DFT results

LAK on r²SCAN geometries run on non-crystalline InGaZnO4 formed by cooling at 270 kelvin per picosecond, O atom (bonded to 2 Ga and 1 Zn; 3.60 Å from the defect) at interstitial H (charge -1; as a hydroxyl; nearest metals Ga at 2.5 Å, Ga at 2.6 Å, Zn at 2.6 Å, Ga at 2.8 Å and Zn at 2.9 Å) (remark: such values missed their lab check; a learned potential made the glass; it may ionize in a larger cell; metals trap two of the electrons, and in HSE06 such forms are almost never as stable as charge +1; the sign means little, as η is near 1) finished: ¹⁷O QCC (C_Q) = 3.59 MHz